Computed values

r²SCAN predicts that ilmenite-type calcium stannate (temperature: 300, carriers: electrons, doping: 19) has an AMSET electron mobility along the second-best axis at 300 K of 125 cm²/Vs, a ratio of POP to total scattering rate for electrons in the pristine crystal at T = 300 K of 96 %, a 1/τ$_{POP}$ (electrons, pure crystal, 300 K) of 36.1 per ps, an electron mobility at n = 10¹⁹ cm⁻³ and 300 K (AMSET) of 88 cm²/Vs, a σ (AMSET, n$_{e}$ = 10¹⁹ cm⁻³, T = 300 K) of 141 S/cm and a peak n-type ZT at 300 K with an assumed lattice thermal conductivity of 0.09.